Simulation summary

compound, symmetry, theory, unscreened plasma energy of free electrons [eV], least unscreened plasma energy over polarisations [eV], lowest plasmon [eV], sunlight absorbed by an opaque piece [%], daylight through a 10 nm film [%], width of hyperbolic range [eV]
Co₂TiZn, P4/mmm, r2SCAN, 3.60, 1.33, 14.57, 45, 17, 0.45